Calculated properties

When gaseous GaMe3(SMe2) (name: (dimethyl sulfide)trimethylgallium) is calculated with binary-encounter-Bethe (BEB) theory on G0W0 levels//ωB97X-D3(BJ) (remark: not checked against measurements), the electron collisional ionisation rate coefficient in a Maxwellian plasma with kT_e = 2 eV is 7.1e-16 m³/s, the electron collisional ionisation rate coefficient in a Maxwellian plasma with kT_e = 3 eV is 5.4e-15 m³/s, the electron collisional ionisation rate coefficient in a Maxwellian plasma with kT_e = 5 eV is 3.4e-14 m³/s and the electron collisional ionisation rate coefficient in a Maxwellian plasma with kT_e = 10 eV is 1.7e-13 m³/s.

We ran rev-vdW-DF2 on Al(CH3)3 adsorbed on Ru(0001) precovered with 3.1 Me-amd per nm² (1.59 nm² cell, Me-amd: N,N'-dimethylacetamidinate) (remark: this method missed its lab check on clean surfaces; a pose with a barely broken bond is lower; an adsorbed state may be short-lived; it may split as it lands; the clean surface's cell may differ in width; it binds differently on the clean surface) and found that its shift in adsorption energy vs. the clean surface (positive if weaker) is 1.39 eV.

When an unsupported Ø 1.36 nm nanowire with [110] axial orientation, made of tetragonal Al<sub>3</sub>Zr (I4/mmm) (D023 structure, 48 atoms per repeat, as Al36Zr12) is calculated with DFT-r2SCAN (remark: this method missed its lab check on elements' work functions; magnetic here, unlike the bulk, perhaps spuriously), the workfunction ϕ is 3.99 eV.

We ran RPBE on r2SCAN geometries on Mn diffusion via vacancies in cubic ScAl (Pm-3m) (on Al's site, paired with a vacancy of Al) and found that its magnetic moment of Mn at the transition state is 2.87 μ_B.

When the S<sub>Si</sub>–Au<sub>Si</sub> complex in Si (charge 0, spin 1/2, about Cs symmetry, nucleus: Si with 4 Si at 2.35 to 2.36 Å, 5.86 Å from the atom with the most spin, mean of 2 alike) is calculated with r2SCAN on HSE06 geometries, the spin density integrated over the atom's Voronoi cell is 0.015 electrons.

When the Li<sub>i</sub>–Mg<sub>Si</sub> complex in α-quartz SiO<sub>2</sub> (P3<sub>2</sub>21) (in its lowest form at each charge) is calculated with HSEsol (remark: the spin is unsure; the supercell may bias an open shell's anisotropy; not checked against measurements), the strain derivative of the defect formation energy, dE_f/dε, for biaxial tension in the (001) plane, q = +1, E<sub>F</sub> at the VBM is -82 meV/%, the minimum ∂E<sub>form</sub>/∂ε over orientations, uniaxial tension along [100] with lateral relaxation, charge state +1, Fermi level at E<sub>v</sub> is -58 meV/% and the max. dE_f/dε over orientations (uniaxial stress ∥ [100], tensile ε > 0, q = +1, E<sub>F</sub> = E<sub>VBM</sub>) is 6 meV/%.

We ran DFT-PBEsol on interstitial H at the (110) twin boundary in MnP-type NiSi (one solute atom per 0.68 nm²) (remark: not checked against measurements; the fracture surfaces are metastable) and found that its Δ(2γ_int) per solute atom in the Rice-Wang model, solute at its most stable site on either fracture surface (negative = embrittling) is -1.40 eV.

We ran RPBE//rev-vdW-DF2 on the cleavage of CC(O)CHC(CF<sub>2</sub>)O* into CCCHC(CF<sub>2</sub>)O* and O* on the Al/Cu-terminated (101) surface of θ-phase CuAl<sub>2</sub> and found that its energy barrier for the surface reaction from the adsorbed initial state is 0.67 eV.

We ran ωB97X-D3(BJ) on the entrance-channel complex of the gas-phase HfF<sub>4</sub> + GeH<sub>3</sub> → HfF<sub>3</sub> + GeH<sub>3</sub>F abstraction (doublet) and found that its Hf-F bond length (bond that breaks during the reaction) is 1.92 angstrom, its MBO of the Hf–F bond that breaks in the reaction is 0.95, its Ge–F separation for the bond created by the reaction is 3.26 angstrom and its Mayer bond order of the Ge–F bond formed in the reaction is 0.00.

When substitutional Cu_Sc at the coincidence boundary between Al<sub>3</sub>Sc (111) and Si-terminated 3C-SiC (111) (one solute atom per 1.16 nm², matched at 4:13 surface cells, rotated by 13.9°, SiC strained by 4.1% and 4.1%) is calculated with RPBE (remark: the same calculation in r2SCAN missed its lab check; an idealized interface, with no sites tried inside the SiC; the conductor would break within itself first), the ΔW<sub>sep</sub> per solute atom (Rice-Wang), solute on the Al<sub>3</sub>Sc fracture surface, negative for embrittlement is 0.73 eV.

When K diffusion via vacancies in cubic TiC (Fm-3m) (on Ti's site, paired with a vacancy of Ti) is calculated with RPBE on r2SCAN geometries (remark: not checked against measurements), the impurity–vacancy binding energy (positive if attractive) is 4.25 eV.

We ran r2SCAN+rVV10//rev-vdW-DF2 on the reaction Rh(cod)(Cp)* → Rh(cyclo[CCH2CH2CHCHCH2CH2CH])(Cp)* + H* on Rh(211) precovered with 11.2 H per nm² (1.78 nm² cell, cod: 1,5-cyclooctadiene) (remark: the same calculation in rev-vdW-DF2 missed its lab check on clean surfaces' barriers; the barrier may be too high, as the path starts above the reactants' lowest state; the slab's lower magnetic state isn't used) and found that its apparent activation energy relative to the gas-phase reactant is -2.06 eV and its transition-state destabilisation relative to the clean surface, both energies referenced to the gas (positive = less stable) is 1.38 eV.